Simulation summary

At the harmonic transition-state theory on rev-vdW-DF2 level, bond scission in Ta(CH3O)4(NH3)* to give Ta(CH3O)4* and NH3* on the N-terminated ε-TaN(10-11) slab (remark: this method missed its lab check on barriers) shows a lg(k_fwd/s⁻¹) at 200 °C of 7.6, a lg(k_fwd/s⁻¹) at 300 °C of 8.8, a lg(k_fwd/s⁻¹) at 400 °C of 9.7 and a log10 of the reverse rate coefficient in s⁻¹ per surface site at 300 °C, for unit coverages of the reacting species of -1.6. According to HSE06 on r2SCAN geometries, an O atom (bonded to 4 In; 2.46 Å from the defect) at an O vacancy holding two H (charge +2; as one H on metal and a hydroxyl; the missing O was bonded to 4 In; nearest metals In at 2.1 Å, In at 2.1 Å, In at 2.4 Å, In at 2.6 Å and In at 3.5 Å) in amorphous In2O3 (remark: such values missed their lab check; a learned potential made the glass) has a ¹⁷O quadrupole coupling C_Q (eQV_zz/h) of -1.86 MHz. According to PBE0-D3(BJ)/SMD//B3LYP-D4, acid hydrolysis of the Hf–N bond by aqueous H3O⁺ in the Hf(OH)3-NHHf(OH)3 cluster model of an oxidized hafnium nitride surface (1 M etchant, +3 explicit H2O, hydrolytic cleavage) (remark: this method missed its lab check; the vibrations don't confirm a saddle; the metal has fewer neighbors than in many solids, so may react far more easily than its film; the metal may hold too few waters; ωB97M-V's barriers on metals are below measured ones; forms with a further bridge, which can be much lower, were left out) has a ΔG‡ at 25 °C (maximum rise in G from the reactants or any prior minimum) of 50.1 kJ/mol and a lg(k/s⁻¹) per bond from Eyring theory at 25 °C and c(etchant) = 1 mol/L of 4.0. According to r2SCAN+rVV10, an unsupported (110) nanosheet comprising 6 cationic layers of t-Hf0.5Zr0.5O2 (P42/nmc) (alternating Hf/Zr planes, 2 Cl substituting for each of 1 O per 26 Å² per side, indexed to a 3.6 × 3.6 × 5.2 Å cell) (remark: not checked against measurements; the film left that phase as it relaxed, and what it became depends on the search) has an average M–O_3c bond length at the lower-vacuum-level surface of 2.08 Å, a mean Bader (AIM) charge per O atom bonded to 3 cations at the face whose vacuum level lies lower of -1.30 e, an average M–O_4c bond length at the lower-vacuum-level surface of 2.24 Å and a mean Bader (AIM) charge per O atom bonded to 4 cations at the face whose vacuum level lies lower of -1.37 e. According to TASK, near-interface C_O in an a-HfO2/a-InGa3Zn2O8 stack (d_int = 6.8 Å (in a-InGa3Zn2O8, from interface #2)) (remark: one site in one model; a metastable level in HSE06; the glass itself may hold the carrier; includes a wider rearrangement of the stack; the same calculation in HSE06 missed its lab check) has a thermodynamic charge-state transition energy (+2/+1) measured from the valence band top of amorphous InGa3Zn2O8 of 2.68 eV and a thermodynamic charge-state transition energy (-1/-2) measured from the valence band top of amorphous InGa3Zn2O8 of 1.80 eV. At the GGA-PBEsol level, randomly distributed Co vacancies in Co2Si in Pnma (12.0 per 100 lattice sites, i.e. 18% of the Co sublattice, ferromagnetic initialization) (remark: a cell changed shape, which a film might not allow) shows a density of 7.12 g/cm^3 and a volume dilatation referred to a perfect lattice of as many sites (uncertain by no less than 0.5 percentage points) of -5.1 %. According to r2SCAN with HSE06 band edges, Au on La's site in hexagonal La2O3 in P-3m1 (remark: a further charge may be stable) has a lower limit of the stable charge states of -4 e. According to binary-encounter-Bethe (BEB) theory on G0W0 levels//ωB97X-D3(BJ), gaseous SiPh(OMe)3 (name: trimethoxy(phenyl)silane) (remark: not checked against measurements) has an electron-impact TICS at 10 eV of 0.251 Å², an electron-impact TICS at 12 eV of 1.28 Å², an electron-impact TICS at 15 eV of 4.19 Å², an electron-impact TICS at 20 eV of 10.7 Å², an electron-impact TICS at 30 eV of 20.5 Å² and an electron-impact TICS at 50 eV of 29.0 Å². At the RPBE on r2SCAN+rVV10 geometries level, a shorted capacitor of wurtzite Al0.67Sc0.33N (0001) between W(110) electrodes (8 cation planes thick, ordered alloy with zigzag chains of the rarer cation, bcc W strained to fit the film, abrupt single-domain model, with 1/3 N removed for each outermost cation at its top interface, polarized away from the top interface) (remark: not checked against measurements) shows an electric field in the film perpendicular to the interfaces (positive in the polarisation direction) of 2.8 MV/cm. At the r2SCAN ΔSCF on r2SCAN+rVV10 geometries level, a C atom (in C8H21HfO4; bonded to 3 H and C; C-C 1.51 Å) of reacted Hf(OEt)4 (turned into C8H21HfO4 (with H from the slab, on Ru)) on (0001) surface of ruthenium with every fcc hollow occupied by one hydrogen atom (at a coverage of 0.63/nm²) (remark: not checked against measurements; other products may be lower; the hole is probably overscreened in this small cell) shows a core-level C 1s binding-energy shift (relative to C bonded to 3 H and C in gaseous Hf(OEt)4, after adding the adsorbate-free surface's work function) of -0.03 eV and a final-state (screening) part of the C 1s shift (relative to C bonded to 3 H and C in gaseous Hf(OEt)4, after adding the adsorbate-free surface's work function) of -1.13 eV. At the r2SCAN-D4//ωB97X-D3(BJ) level, the protonolysis reaction Zn(C2H5)2 + (CH3)3CNH2 → Zn((CH3)3CNH)(C2H5) + C2H6 in the gas phase shows a molar reaction enthalpy ΔrH at T = 298 K of -55.1 kJ/mol. According to LAK on r2SCAN geometries, an In atom (bonded to 6 O; 3.34 Å from the defect) at interstitial H (charge -1; as a hydroxyl; nearest metals In at 2.4 Å, In at 2.7 Å, In at 2.7 Å, In at 3.3 Å and In at 3.4 Å) in In-Zn-O in the amorphous phase (In:Zn at. ratio 2:1) (remark: such values missed their lab check, which had only other elements; a learned potential made the glass; it may ionize in a larger cell; metals trap two of the electrons, and in HSE06 such forms are almost never as stable as charge +1) has a C_Q(¹¹⁵In) of 210 MHz.